Compound & Space group & System & Functional & Remark & Result \\
\hline
hafnium zirconate (HfZrO4) & Pc & complex formed by magnesium incorporated on the hafnium sublattice and tantalum incorporated on the hafnium sublattice, ordered phase of the alloy, minimum-energy defect configuration at each q & DFT-r2SCAN & its two charges lie on unlike sites or axes; not checked against measurements & (-1/-2) CTL above the VBM 4.25 eV; pressure coefficient of ε(-1/-2) − EV 16 meV/GPa; pressure coefficient of EC − ε(-1/-2) -3 meV/GPa \\
stibnite Sb2S3 & Pnma & Bi on S's site, on the 4c site with 3 Sb neighbours at a mean 2.75 Å & DD-RSH-CAM & spin-orbit coupling matters here, and is left out; this method missed its lab check & (+5/+3) CTL above the VBM 0.46 eV; (+5/+3) CTL below the CBM 1.36 eV \\
β-trisilicon tetranitride & - & complex formed by germanium incorporated on the silicon sublattice and hafnium incorporated on the silicon sublattice, total spin moment of 0 μB in the 0 charge state and 1 μB in the -1 charge state & HISS & one charge is never the lowest (negative U); the pair isn't bound at some charges; this method missed its lab check & (0/-1) CTL above the VBM 5.28 eV; (0/-1) CTL below the CBM 1.35 eV \\
wurtzite GaN & P63mc & Ge on Ga's site next to Mn on Ga's site, net spin 3 μB at charge +2 and 4 μB at charge +1 & DD-r2SCAN & the pair isn't bound at some charges & (+2/+1) CTL above the VBM 0.60 eV; (+2/+1) CTL below the CBM 3.09 eV \\